DFT results

Calculations on an O atom (bonded to 2 In and 2 Ga at 1.89 to 2.30 Å) in low-density a-InGaZnO₄ (ρ = 5.53 g/cm³) (pristine structure from quench run 7) with r²SCAN (remark: such values missed their lab check; a learned potential made the glass) yield a ¹⁷O QCC (C_Q) of 3.23 MHz and an EFG asymmetry parameter η of 0.37.